SrSiF₆ in R-3m, No. 166; r2SCAN+U, at the excited state's structure; depth of Eu²⁺'s 5d level below the conduction band 1.37 eV